Calculated properties

| formula | symmetry | system | functional | result |
|---|---|---|---|---|
| Dy2CuS | Cmcm | - | DFT (r2SCAN) | bulk modulus 88 GPa |
| ScSeBr | Pmmn | - | r2SCAN+rVV10 | magnetic moment 0.00 μB/atom |
| Si₂Te | Pmmn, No. 59 | - | vdW-DF-cx | density 4.20 g/cm³; energy above competing phases 92 meV/atom; states at Fermi level 0.14 per eV per atom |
| CuMg₂InSe₄ | I4̄2m, No. 121 | temperature: 300 | derived from AMSET without the carriers' screening of phonons (r2SCAN's bands fitted to HSE06's, with spin-orbit coupling), and from the phonons' Boltzmann equation (r2SCAN+rVV10) | peak figure of merit with holes at 600 K for the lattice scaled from 300 K 0.211 |